1. S7Se3Sn4Ta in P3m1, no. 156: HSE06+D3(BJ) electronic DOS in a window of about ±0.4 eV centered on the Fermi energy 0.122 states/eV per atom
2. Au8Ga3Sn2 in C2/m, no. 12, Si_Ga center (8-fold site), on 1 of 6 sublattice sites: r2SCAN electronic DOS in a window of about ±0.4 eV centered on the Fermi energy 0.297 states/eV per atom
3. PSi2Te3Y6 in C2/m, no. 12, V_Te^{0} center (site 2 of 2), 36-atom host supercell: r2SCAN electronic DOS in a window of about ±0.4 eV centered on the Fermi energy 0.299 states/eV per atom
4. CsCl-type AgLa: r2SCAN electronic DOS in a window of about ±0.4 eV centered on the Fermi energy 0.983 states/eV per atom
5. Cu4Mg5Rh in P4/mmm, no. 123, Mg_Cu^{0} center (14-fold site), 40-atom host supercell: HSE06 electronic DOS in a window of about ±0.4 eV centered on the Fermi energy 0.252 states/eV per atom
6. CoSn8 in P31m, no. 157, V_Sn^{0} center (next to 1 Co and 8 Sn), 27-atom host supercell: HSE06 electronic DOS in a window of about ±0.4 eV centered on the Fermi energy 0.474 states/eV per atom
7. NTaV in P3m1, no. 156, Mo_Ta center, on 1 of 9 sublattice sites: HSE06 electronic DOS in a window of about ±0.4 eV centered on the Fermi energy 0.398 states/eV per atom
8. AgPt2Sn4 in R-3m, no. 166: LDA electronic DOS in a window of about ±0.4 eV centered on the Fermi energy 0.360 states/eV per atom